| formula | symmetry | system | measured | theory | remark | result |
|---|---|---|---|---|---|---|
| monoclinic Ga₂SeSTe | Cc, monoclinic | +1.5% shear deformation between [010] and [001] | - | HSE06 | doubtful | electron effective mass 0.39 m_e |
| As2S2Se | R-3m | - | - | PET-MAD-S 1.6+D3(BJ) (machine-learned potential) | without LO-TO splitting | highest zone-center phonon 322 cm-1 |
| SnGe2Si5 | Pmm2 | - | - | SCAN+rVV10 | - | calculated smallest direct gap 0.549 eV |
| TiTe2 | P63mc | - | TiTe2 (P-3m1): formation enthalpy -50.9 kcal/mol | LDA | doubtful: it includes the strain energy of another functional's geometry | formation energy -0.71 eV/atom |
| Na2H4AlO4Cl | P4/nmm | - | - | HSE06 | - | calculated band gap 6.44 eV |
| Ta2Nb7 | C2/m | at 4 GPa | - | PBEsol | - | volume 17.2 Å³/atom |
| triclinic C₆H₄F₈N₂O₆ | P1̄, triclinic | - | - | HSE06+D3(BJ) | - | formation energy -0.84 eV/atom |
| monoclinic CH₇P₇O₄ | Pc, monoclinic | - | - | LDA | doubtful: it includes the strain energy of another functional's geometry | formation energy -0.46 eV/atom |